compound; system; method; remark; result
regular Si-O bond near the interface of HfSiO4 on Si(001); 0.1 Å into the Si from interface 1, the upper (001) face of Si against HfSiO4, total charge 0, reaction: among the atoms of Si-O + H2O, a step that breaks O-H and forms Si-O and O-H; DFT (r2SCAN); "one path at one site in one model; not checked against measurements"; energy of the final state relative to the initial state 1.23 eV
aqueous conversion of [Bi(C6H4O7)(H2O)3]⁻ (distorted pentagonal pyramidal, singlet, ligand bound by 1 alcohol O and 2 carboxyl O) to [Bi(C6H4O7)(H2O)4]⁻ (pentagonal bipyramidal, singlet, ligand bound by 1 alcohol O and 2 carboxyl O); "balanced by liquid water; ligand, in any protonation state: citrate"; r2SCAN-D4/SMD//B3LYP-D4 with no outer waters; not checked against measurements; standard Gibbs free energy change at 25 °C 8.1 kJ mol⁻¹